DFT results

Cu2O(100) surface bearing 5.6 bridging OH groups per nm², representing the native oxide of copper, reaction O-H* + Hf(MeCp)2Me(OMe) → O-Hf(MeCp)2Me* + MeOH (Hf(MeCp)2Me(OMe) = methoxo(methyl)bis(methylcyclopentadienyl)hafnium), 1.43 nm² periodic slab, gas held at 10 Pa by transition-state theory on HSE06-D3(BJ)//r2SCAN+rVV10 (remark: r2SCAN+rVV10 missed its lab check on sticking probabilities) -> log10 of the net rate per site in s⁻¹, ignoring competing reactions (150 °C) 3.3, log10 of the net rate per site in s⁻¹, ignoring competing reactions (250 °C) 1.9, log10 of the net rate per site in s⁻¹, ignoring competing reactions (350 °C) 0.9, log10 of the net rate per site in s⁻¹, ignoring competing reactions (450 °C) 0.2
Si(111), with one H on each top Si atom, etch step H(g) → H (on the site's own Si), with the surface's Si-Si (the named bond) parted, which frees SiH2(OH)2 (the first reaction of H• near the Si-Si back bond of (*Si)SiH(OH)2), 1.15 nm² cell by rev-vdW-DF2//r2SCAN+rVV10 (remark: not checked against measurements) -> adsorption energy before reaction (negative if bound) -0.06 eV
Cl⁻ production by DEA to gas-phase TaO2Cl with TaO2 as the neutral fragment by ωB97M-V//ωB97X-D3(BJ) (remark: not checked against measurements) -> thermochemical threshold energy at 0 K 1.07 eV
amorphous Ga2O3, Ga atom (bonded to 4 O and 1 H; to 4 O without the defect; 1.93 Å from the defect) at an O vacancy holding one H (charge -1; as H on metal; the missing O was bonded to 3 Ga; nearest metals Ga at 1.3 Å, Ga at 1.8 Å, Ga at 2.5 Å, Ga at 3.0 Å and Ga at 3.1 Å) by LAK on r2SCAN geometries (remark: such values missed their lab check; a learned potential made the glass; metals trap two of the electrons, and in HSE06 such forms are almost never as stable as charge +1) -> quadrupole coupling C_Q of ⁷¹Ga 18.6 MHz
pristine bixbyite In2O3(111) surface, ligand transfer O* + Hhfac → O-H* + hfac*, which hands hfac to a top In atom (originally bonded to 5 O), 1.78 nm^2 surface supercell by ωB97M-V//r2SCAN+rVV10 (remark: not checked against measurements) -> adsorption energy before reaction (negative if bound) -1.15 eV, reaction energy (from the separated reactants to the product) -2.32 eV, reaction energy (from the separated reactants to the product, in the surface's lowest form found) -2.54 eV
the gas-phase reaction CuO → Cu + O by r2SCAN-D4//PBE0-D3(BJ) (remark: not checked against measurements) -> reaction enthalpy at 298 K 317.9 kJ/mol
reaction Ir(acac)(CO)* → Ir(acac)* + CO* on Al/Ir-terminated IrAl(110), acac: acetylacetonate by harmonic transition-state theory on r2SCAN+rVV10//rev-vdW-DF2 (remark: the same calculation in rev-vdW-DF2 missed its lab check on barriers; the barrier may be far too high, as the path may not begin at the reactant's lowest pose) -> log10 of the forward rate constant in s⁻¹ (200 °C) 5.0, log10 of the forward rate constant in s⁻¹ (300 °C) 6.7, log10 of the forward rate constant in s⁻¹ (400 °C) 7.9, log10 of the backward rate constant in s⁻¹ (300 °C, per site at unit coverages) 6.8
lone cobalt adatom on the graphene surface by r2SCAN+rVV10 (remark: this method missed its lab check on barriers; functionals disagree on its spin) -> hopping diffusion barrier in the easiest direction 0.071 eV